r2SCAN+U predicts that MnTiO$_2$ (space group I4$_1$/amd, #141) has a maximum magnetic moment on an individual atom of 4.21 μ_B, a magnetization of 0.81 T and a lowest energy among non-FM spin configurations, referenced to FM of -191 meV per magnetic atom.
r2SCAN+rVV10 gives YCuNiS$_4$ (space group Pc, #7) a maximum magnetic moment on an individual atom of 1.27 μ_B, a magnetization of 0.00 T and a lowest energy among non-FM spin configurations, referenced to FM of -82 meV per magnetic atom.
r2SCAN meta-GGA gives Fe$_4$N (space group Cmce, #64) a maximum magnetic moment on an individual atom of 3.12 μ_B, a magnetization of 2.32 T, a magnitude of the spin polarization at the Fermi level of 59 % and a lowest energy among non-FM spin configurations, referenced to FM of 34 meV per magnetic atom. Measurements on Fe4N (perovskite type, Pm-3m) find an ordered moment of 2 μB (for Fe, Fe(f) site). Measurements on Fe4N (γ', Pm-3m) find a saturation magnetisation of 1.8 T (298 K).
r2SCAN meta-GGA predicts that ScVGe (space group I4/mmm) has a maximum magnetic moment on an individual atom of 1.81 μ_B, a magnetization of 0.00 T, a magnitude of the spin polarization at the Fermi level of 0.00 % and a lowest energy among non-FM spin configurations, referenced to FM of -159.6 meV per magnetic atom.
r2SCAN meta-GGA gives RaOs$_2$O$_6$ (space group P-31m, #162) (remark: the magnetic order is undecided) a maximum magnetic moment on an individual atom of 1.16 μ_B and a magnetization of 0.00 T.
r2SCAN+U gives Mg$_2$Cd$_5$FeSn$_4$O$_{16}$ (space group C2, #5) (remark: the magnetic order is undecided) a maximum magnetic moment on an individual atom of 3.38 μ_B, a magnetization of 0.13 T and a lowest energy among non-FM spin configurations, referenced to FM of 0.0 meV per magnetic atom.
r2SCAN meta-GGA predicts that VMnRuAl (space group F-43m, #216) has a maximum magnetic moment on an individual atom of 2.11 μ_B, a magnetization of 0.23 T and a magnitude of the spin polarization at the Fermi level of 92 %.
r2SCAN meta-GGA predicts that HfCo$_3$ (space group R-3m, #166) has a maximum magnetic moment on an individual atom of 1.63 μ_B, a magnetization of 0.82 T, a magnitude of the spin polarization at the Fermi level of 53 % and a lowest energy among non-FM spin configurations, referenced to FM of 33 meV per magnetic atom. In experiments on HfCo3 (C15, Fd-3m), the saturation moment per atom is 0.09 μB.
r2SCAN+U gives Ni$_2$O(AsO$_4$) (space group C2/c, #15) (remark: the magnetic order is undecided) a maximum magnetic moment on an individual atom of 1.64 μ_B, a magnetization of 0.39 T, a magnitude of the spin polarization at the Fermi level of 100 % and a lowest energy among non-FM spin configurations, referenced to FM of 2 meV per magnetic atom.
r2SCAN meta-GGA gives Sc$_2$Mg$_2$N (space group P-3m1, #164) (remark: the magnetic order is undecided) a maximum magnetic moment on an individual atom of 0.15 μ_B, a magnetization of 0.11 T, a magnitude of the spin polarization at the Fermi level of 18 % and a lowest energy among non-FM spin configurations, referenced to FM of 2.7 meV per magnetic atom.
r2SCAN meta-GGA gives GaZr3N5 (space group Cm) (remark: the magnetic order is undecided) a maximum magnetic moment on an individual atom of 0.17 μ_B, a magnitude of the spin polarization at the Fermi level of 23 % and a lowest energy among non-FM spin configurations, referenced to FM of 0.0 meV per magnetic atom.
r2SCAN+U predicts that wurtzite MnO (space group P6$_3$mc, #186) has a maximum magnetic moment on an individual atom of 4.01 μ_B, a magnetization of 0.00 T and a lowest energy among non-FM spin configurations, referenced to FM of -139 meV per magnetic atom. Experiment gives MnO (Fm-3m) an ordered moment of 5 μB (for Mn, neutron diffraction).